First-principles data

- rhombohedral Mg₂Zn₂STe₃ (R3m, #160): B1WC theoretical lowest direct band-gap energy E_dir 1.380 eV
- tetragonal AgAuZnSiS₄ (I4̄, #82): DFT (r2SCAN) theoretical band gap 1.26 eV
- rhombohedral Rh₃Co₂ (R3̄m, #166): MACE-MPA-0 (machine-learned potential) elastic stiffness coefficient c44 107.4 GPa, Poisson's ratio (Voigt–Reuss–Hill average) 0.282, longitudinal wave velocity of the polycrystalline aggregate 6.174 km/s, transverse elastic wave velocity in the polycrystal 3.399 km/s, θD^el 477.5 K
- Ni3Co3Ga2 (Pmmm), +1.2% biaxial strain in the (001) plane: CHGNet 0.3.0 (machine-learned potential) strain energy 0.748 meV per atom, average in-plane stress (σxx + σyy)/2 (tensile > 0) 0.808 GPa
- rhombohedral CsYbO₂ (R3̄m, #166): MACE-MPA-0 (machine-learned potential) (remark: doubtful: it relaxed to a cell whose proportions differ from the given one's by over 8%; without LO-TO splitting) highest Γ-point phonon frequency 341 cm^-1
- orthorhombic Y₂S₂Se (Immm, #71): PET-OMAD-S+D3(BJ) (machine-learned potential) atomic volume 25.6 Å^3/atom
- trigonal Fe₂In₃ (P3̄m1, #164), -1% isotropic strain within the (0001) plane: DFT (r2SCAN) DOS near EF (about ±0.2 eV) 0.330 states/eV per atom, spin polarization around the Fermi energy -33.69 %, highest spin magnetic moment among all atomic sites 2.684 μB, strain energy 2.390 meV per atom, average in-plane stress (σxx + σyy)/2 (tensile > 0) -2.009 GPa
- rhombohedral In₂Ga₃N₃Sb₂ (R3m, #160): DFT (r2SCAN) atomic volume 18.7 Å^3/atom
- Ta4Mo3Ir (Pmmm), +2.4% biaxial strain in the (001) plane, other dimensions held: hybrid DFT (HSE06) theoretical band gap 0.00 eV
- orthorhombic NbV₅ (Cmmm, #65), -1.5% isotropic strain within the (001) plane: DFT (LDA) DOS near EF (about ±0.2 eV) 1.711 states/eV per atom
- orthorhombic CsRbNiBr₅ (Imm2, #44): hybrid DFT (HSE06) theoretical band gap 1.09 eV
- cubic Sc₂PdCu (Fm3̄m, #225): DFT (PBEsol) compression modulus 111 GPa
- orthorhombic C₂N₂Te₂ (P2₁2₁2₁, #19), at 1 GPa: rev-vdW-DF2 atomic volume 21.8 Å^3/atom
- Y2Sc3GaN6 (Pm): B1WC theoretical band gap 1.27 eV
- monoclinic Sr₂RuZnO₆ (C2/m, #12): hybrid DFT (HSE06) magnetization M 0.20 μB per atom
- cubic NaMoIn₂F₆ (Fm3̄m, #225): MS1 magnetization M 0.30 μB per atom